First-principles data

We ran r²SCAN on chalcopyrite As$_2$GeMg and found that its average volume per atom is 24.6 Å³/atom. When HfSe$_3$TeZr in P3m1, no. 156 (biaxially strained by +1% in the (0001) plane) is calculated with r²SCAN, the calculated energy gap is 0.00 eV. We ran GGA-PBEsol on ordered In$_{0.5}$Ga$_{0.5}$Sb in Cm, no. 8 and found that its average volume per atom is 31.5 Å³/atom. We ran Stillinger-Weber (force field) on Cd2Hg2ZnS5 in I-4m2 (-0.5% biaxial strain in the (001) plane) and found that its E(ε) − E(0) is 0.402 meV/atom and its average in-plane stress (σ$_{xx}$ + σ$_{yy}$)/2 (tensile > 0) is -0.540 GPa. When WC-type BRu is calculated with PET-OMAD-S (machine-learned potential), the Hill-averaged shear modulus G$_H$ is 164.0 GPa, the E$_{VRH}$ is 416.7 GPa, the elastic stiffness constant C$_{11}$ is 498.6 GPa, the elastic stiffness constant C$_{12}$ is 168.8 GPa, the elastic stiffness constant C$_{13}$ is 197.4 GPa and the elastic stiffness constant C$_{33}$ is 617.9 GPa. We ran GGA-PBEsol on GeO$_4$W in I4$_1$md, no. 109 and found that its ρ is 8.219 g/cc, its ⟨d$_{NN}$⟩ is 1.971 Å, its lattice constant a is 6.463 Å, its lattice parameter c is 6.201 Å and its average distance from W to its 6 nearest neighbors is 1.986 Å. When CdK$_2$Te$_4$Th in P2/m, no. 10 is calculated with HSE, the calculated energy gap is 1.56 eV. When CH$_2$N$_4$ in P1, no. 1 is calculated with r2SCAN+D3(BJ), the calculated minimum direct band gap is 5.659 eV.